Ni₂AuZn, (100) slab, ~8 Å thick, indexed on the ordered crystal's axes / GGA-PBEsol / DOS near E_F (about ±0.2 eV): 1.062 states/eV per atom
CoCu5Al (I4mm), (100) surface, 5.2 Å film / HSE (remark: doubtful: the cells may differ in a second way, such as a distortion that only some of them made, so their differences needn't come from the stated change) / DOS near E_F (about ±0.2 eV): 0.268 states/eV per atom / near-E_F spin polarization: -0.28 % / maximum local spin moment: 2.252 μ_B
CaMgSc₂Zn₄ (R3̄m, #166), (101̄0) slab, 6.8 Å thick film / r2SCAN+rVV10 / DOS near E_F (about ±0.2 eV): 0.610 states/eV per atom
CaMg5La4 (P4/mmm) / GGA-PBEsol / DOS near E_F (about ±0.2 eV): 0.959 states/eV per atom / G_H: 20.64 GPa / Young's modulus (Voigt–Reuss–Hill average): 51.40 GPa / C11: 45.35 GPa / C12: 30.14 GPa / C13: 26.16 GPa
BaIrIn₂ (Cmcm, #63), (110) slab, 12.3 Å thick film / r²SCAN (remark: doubtful) / DOS near E_F (about ±0.2 eV): 0.696 states/eV per atom
Hf₂WGa₂ (P4/mbm, #127), (100) slab, 3.4 Å thick film / r²SCAN / DOS near E_F (about ±0.2 eV): 1.077 states/eV per atom
ScHfCo2 (P4/mmm), (110) surface, 4.4 Å film / GGA-PBEsol / DOS near E_F (about ±0.2 eV): 0.920 states/eV per atom / maximum local spin moment: 0.000 μ_B
MgIn₂P₂ (P6₃/mmc, #194) / GGA-PBEsol / DOS near E_F (about ±0.2 eV): 0.061 states/eV per atom / G_H: 32.92 GPa / Young's modulus (Voigt–Reuss–Hill average): 83.86 GPa / C11: 111.3 GPa / C12: 37.48 GPa / C13: 32.84 GPa
YbPtGe (Pnma, #62), (010) slab, 8.7 Å thick film / GGA-PBEsol (remark: doubtful) / DOS near E_F (about ±0.2 eV): 2.589 states/eV per atom
NiPSe3 (R-3), sheet, 2 layers / rev-vdW-DF2 (remark: not the ground state) / DOS near E_F (about ±0.2 eV): 0.663 states/eV per atom / near-E_F spin polarization: 11.55 % / maximum local spin moment: 0.623 μ_B
Ag4Zn5 (I4/mmm), (100) surface, 4.1 Å film / HSE / DOS near E_F (about ±0.2 eV): 0.442 states/eV per atom
MgYAl (P6̄2m, #189), (101̄0) slab, 12.6 Å thick film / r2SCAN+SOC / DOS near E_F (about ±0.2 eV): 0.689 states/eV per atom
GaSnBi (I4mm) / PBEsol+D3(BJ) / DOS near E_F (about ±0.2 eV): 0.522 states/eV per atom / average electron speed at the Fermi level: 10.93 10⁵ m/s
MnFeS₃ (P2₁/m, #11), (110) slab, 11.2 Å thick film / r²SCAN / DOS near E_F (about ±0.2 eV): 0.249 states/eV per atom / near-E_F spin polarization: 81.57 % / maximum local spin moment: 3.950 μ_B
SnAs (P6₃/mmc, #194) / HISS / DOS near E_F (about ±0.2 eV): 0.196 states/eV per atom / average electron speed at the Fermi level: 13.05 10⁵ m/s
MgIrGe (P6̄2m, #189), (101̄0) slab, 5.7 Å thick film / r²SCAN / DOS near E_F (about ±0.2 eV): 0.618 states/eV per atom
Mg₃Pd₃Ga₂ (Cmcm, #63), (001) slab, 19.6 Å thick film / GGA-PBEsol / DOS near E_F (about ±0.2 eV): 0.337 states/eV per atom
Ti3TaMo8 (Immm), (001) surface, 9.5 Å film / GGA-PBEsol / DOS near E_F (about ±0.2 eV): 1.022 states/eV per atom
Ti₃Zn₂Ga (P4/mmm, #123) / GGA-PBEsol / DOS near E_F (about ±0.2 eV): 0.956 states/eV per atom
BaNiZnAs₂ (I4̄m2, #119), (100) slab, 8.2 Å thick film / r²SCAN / DOS near E_F (about ±0.2 eV): 0.529 states/eV per atom
HfTiMoCo (F4̄3m, #216), (110) slab, 8.8 Å thick film / r²SCAN / DOS near E_F (about ±0.2 eV): 1.051 states/eV per atom
Pt3Si (Pnma), (100) surface, 11.0 Å film / HSE / DOS near E_F (about ±0.2 eV): 0.269 states/eV per atom
BaPt₂AsSb (P2₁/m, #11) / HSE (remark: doubtful) / DOS near E_F (about ±0.2 eV): 0.369 states/eV per atom
Nb3W (R-3m), (0001) surface, 5.6 Å film / r²SCAN (remark: doubtful) / DOS near E_F (about ±0.2 eV): 0.923 states/eV per atom